Calculated properties

the reaction PtF4* → PtF3* + F* on Pt(111) | harmonic transition-state theory on r2SCAN+rVV10//rev-vdW-DF2 (remark: the same calculation in rev-vdW-DF2 missed its lab check on barriers) | log10 of the rate constant of the forward reaction in s⁻¹ at 200 °C 6.0 | log10 of the rate constant of the forward reaction in s⁻¹ at 300 °C 7.2 | log10 of the rate constant of the forward reaction in s⁻¹ at 400 °C 8.0 | 300 °C reverse rate constant per site at unit coverages, log10(k/s⁻¹) 6.8
reaction Ta(NH2)Cp(CO)2* → Ta(NH2)Cp(CO)* + CO* on N-terminated ε-TaN(10-11) | harmonic transition-state theory on r2SCAN+rVV10//rev-vdW-DF2 (remark: the same calculation in rev-vdW-DF2 missed its lab check on barriers) | log10 of the rate constant of the forward reaction in s⁻¹ at 200 °C 8.6 | log10 of the rate constant of the forward reaction in s⁻¹ at 300 °C 9.3 | log10 of the rate constant of the forward reaction in s⁻¹ at 400 °C 9.9 | 300 °C reverse rate constant per site at unit coverages, log10(k/s⁻¹) 4.9
reaction Si2Cl6* → 2 SiCl3* on Si-terminated CoSi2(111) precovered with 3.4 (Cp) per nm², periodic surface cell of 1.49 square nanometres | harmonic transition-state theory on r2SCAN+rVV10//rev-vdW-DF2 (remark: the same calculation in rev-vdW-DF2 missed its lab check on clean surfaces' barriers; the layer rearranges into a higher form than its reference, and a lower one may exist; the search may have missed a lower arrangement of the layer; the barrier may be too low, as DFT didn't follow the whole path; DFT didn't follow the whole path; may be too fast, as any rise to the separated fragments isn't counted) | log10 of the rate constant of the forward reaction in s⁻¹ at 200 °C -23.4 | log10 of the rate constant of the forward reaction in s⁻¹ at 300 °C -17.2 | log10 of the rate constant of the forward reaction in s⁻¹ at 400 °C -12.8 | log10 of the reactive sticking probability at 300 °C, assuming no blocking by the layer -29.2
the reaction MoF6* → MoF5* + F* on Si-terminated Mo3Si(110) precovered with 5.2 I per nm², 1.35 nm² cell | harmonic transition-state theory on r2SCAN+rVV10//rev-vdW-DF2 (remark: the same calculation in rev-vdW-DF2 missed its lab check on clean surfaces' barriers; may be too fast, as any rise to the separated fragments isn't counted) | log10 of the rate constant of the forward reaction in s⁻¹ at 200 °C 7.8 | log10 of the rate constant of the forward reaction in s⁻¹ at 300 °C 8.6 | log10 of the rate constant of the forward reaction in s⁻¹ at 400 °C 9.2